formula & symmetry & functional & result \\
\hline
Mg$_5$PdPb & #123 & r²SCAN & lightness (L*) 87; a* coordinate in CIELAB color space 0.00; CIELAB b* -1; colour coordinate C* (CIELAB) 1 \\
V2Rh5Ir & Amm2 & r²SCAN & volume-normalised absorption cross-section of a small spherical particle in water over 400–700 nm 5.3 μm²/μm³; volume-normalised absorption cross-section of a small spherical particle in water over 700–1350 nm 2.0 μm²/μm³ \\
CaYSi4 & I-4m2 & r²SCAN & closest Si–Si contact distance 2.26 Å; nearest-neighbour bond length d(Y–Si) 3.03 Å; nearest-neighbour bond length d(Ca–Si) 3.05 Å \\
Ba$_3$GaBi$_3$ & #64 & r²SCAN+rVV10 shifted to the HSE06 gap & refractive index at 589 nm for light polarized along a 3.82; refractive index along the b axis at 589 nm 3.73; refractive index at 589 nm for light polarized along c 3.95 \\
GaC$_4$N$_2$H$_4$Cl$_3$ & #15 & HSE06 & calculated E$_{gap}$ 4.51 eV \\
TiVMn2As4 & P2/m & r²SCAN & density of electronic states at ε$_F$ 0.47 per eV per atom \\
Mg$_2$In$_2$Bi$_3$ & #2 & r²SCAN+rVV10 & stiffness matrix element C$_{11}$ 59.3 GPa; stiffness matrix element C$_{12}$ 29.4 GPa; stiffness matrix element C$_{13}$ 32.8 GPa; stiffness matrix element C$_{22}$ 60.1 GPa; stiffness matrix element C$_{23}$ 36.2 GPa; stiffness matrix element C$_{33}$ 51.0 GPa \\
MgPt$_2$RhO$_6$ & #65 & r²SCAN & formation energy per atom -1.14 eV per atom \\
La$_2$HfPt$_3$Ge$_4$ & #115 & r²SCAN & calculated E$_{gap}$ 0.00 eV \\
ZrTiAs & #139 & r²SCAN & Ti quadrupolar coupling constant C$_Q$ (absolute value) 18.1 MHz; highest nuclear quadrupole resonance frequency of titanium 3.88 MHz; EFG V$_{zz}$ (As) 1.55 ×10²¹ V/m²; arsenic electric field gradient (EFG) asymmetry parameter 0.00; As quadrupolar coupling constant C$_Q$ (absolute value) 11.6 MHz; highest nuclear quadrupole resonance frequency of arsenic 5.82 MHz \\
La$_2$MgRhO$_6$ & #2 & HSE06 & max abs(m) in Rh atomic spheres 0.58 μB \\
Zr$_5$Co$_2$Cu & #140 & r²SCAN & average QTAIM atomic volume of Zr 16.6 Å³; average QTAIM atomic volume of Co 20.5 Å³; average QTAIM atomic volume of Cu 22.5 Å³ \\
Ag5InSn & C2/c & r²SCAN & closest Ag–Ag contact distance 2.85 Å; nearest-neighbour bond length d(Ag–In) 2.85 Å; nearest-neighbour bond length d(Ag–Sn) 2.85 Å \\
Ho$_2$UO$_6$ & #71 & r²SCAN shifted to the HSE06 gap & refractive index at 589 nm for light polarized along a 2.36; refractive index along the b axis at 589 nm 2.35; refractive index at 589 nm for light polarized along c 2.41 \\
MnSnSe$_3$ & #11 & r²SCAN+rVV10 & occupied Se 4p band centre relative to E$_F$ -2.96 eV \\
Ca$_2$Pd$_8$As & #38 & r²SCAN & 3d-projected local density of states at the Fermi level per eV per calcium atom 0.13; 4d-projected local density of states at the Fermi level per eV per palladium atom 0.47; 4s-projected local density of states at the Fermi level per eV per arsenic atom 0.034; 4p-projected local density of states at the Fermi level per eV per arsenic atom 0.40 \\